First-principles data

Crystal	Space group	System	Method	Remark	Result
CuAu-ordered Ga2PAs	-	-	r2SCAN	without LO-TO splitting	maximum zone-center phonon frequency (no LO-TO splitting) 351 cm-1
NaZnPbSb	F-43m	-	r2SCAN	-	formation energy from the elements -0.02 eV/atom
CI3F3Ge	C2/m	on the lattice of CI3F3Si	HSE06+D3(BJ)	-	calculated direct gap E_g,dir 2.769 eV
Y3Sc3C2	C2/m	C2/m order with 61% unlike pairs	PBEsol	-	DOS within ~0.2 eV of E_F 1.229 states/eV per atom; Voigt–Reuss–Hill shear modulus 39.50 GPa; VRH-averaged elastic modulus E 98.28 GPa; ΔE vs. C2 order -8.042 meV per atom; ν (Hill average) 0.244; longitudinal acoustic velocity (polycrystalline average) 5.350 km/s
Zn2MoTi2Zr	Cmmm	-	HSE06	-	average volume per atom 16.7 Å³/atom
In2AlSb3	Imm2	uniaxially strained by -2% along [100]	r2SCAN	doubtful	E_strain 4.770 meV per atom
GaIr7	Fm-3m	-	PBEsol	-	ν (Hill average) 0.273; longitudinal acoustic velocity (polycrystalline average) 5.380 km/s; polycrystalline shear wave velocity 3.008 km/s; elastic Debye temperature θ_D 413.1 K
Ca3BaS4	Cmmm	-	r2SCAN	-	average volume per atom 25.7 Å³/atom
monoclinic scandium oxyfluoride	-	+2% (001) biaxial strain	HSE06	-	calculated direct gap E_g,dir 6.244 eV
C6Cl4S6Ru2	C2/m	at 2 GPa	DD-RSH-CAM	-	calculated bandgap energy 3.77 eV
CdCu2SiS4	Aem2	-	PET-OMat-S (machine-learned potential)	-	Voigt–Reuss–Hill shear modulus 22.85 GPa; VRH-averaged elastic modulus E 60.68 GPa; largest normal-mode wavenumber at the simulation cell's Brillouin-zone center 505.9 cm-1; ΔE vs. I-42m order 122.1 meV per atom; ν (Hill average) 0.328; longitudinal acoustic velocity (polycrystalline average) 4.662 km/s
Ba4Mg3Cd	P4/mmm	-	r2SCAN	-	density 3.733 g cm⁻³; average nearest-neighbor distance 3.738 Å; unit cell dimension a 4.334 Å; unit-cell edge length c 17.40 Å; average nearest-neighbor distance at the 8-coordinate Cd site 3.681 Å
Ge3Cl2Br4	P-3m1	-	r2SCAN+rVV10	-	median ħω of optical transitions 5.439 eV
Zn2HgSnTe2Se2	P1	-	MACE-MPA-0 (machine-learned potential)	-	formation energy from the elements -0.36 eV/atom
Pb7Se3Te4	R-3m	uniaxially strained by +1.6% along [0001]	r2SCAN	-	average volume per atom 32.6 Å³/atom
BaHOBr	P63mc	on the lattice of SrHOBr	HSE12	doubtful	electron band mass 0.77 m0
Kr	Im-3m	at 4 GPa	r2SCAN+rVV10	-	average volume per atom 32.1 Å³/atom
Ir2Fe	C2/m	up-up-down spin configuration	LDA	-	calculated bandgap energy 0.00 eV
C14 Laves phase Re2U	-	uniaxially strained by +1% along [0001]	r2SCAN	-	DOS within ~0.4 eV of E_F 1.647 states/eV per atom; E_strain 0.834 meV per atom; σ (uniaxial, tension positive) 1.662 GPa
In6BSb7	R3	-	PBEsol	-	elastic constant C44 20.06 GPa; ν (Hill average) 0.292; Vickers hardness H_V from an empirical formula 3.421 GPa; longitudinal acoustic velocity (polycrystalline average) 3.636 km/s; polycrystalline shear wave velocity 1.970 km/s; elastic Debye temperature θ_D 207.2 K
Ag4Ni	Immm	-	PBEsol	without LO-TO splitting	maximum zone-center phonon frequency (no LO-TO splitting) 193 cm-1
Ti3Ag3Ir2	R-3m	-	LAK	-	DOS within ~0.2 eV of E_F 0.848 states/eV per atom
Ca2Ir2In	Immm	-	r2SCAN	-	DOS within ~0.2 eV of E_F 0.428 states/eV per atom
Sc2GeS4	C2/m	-	HSE06	-	avg. 1NN shell distance (S site) 2.637 Å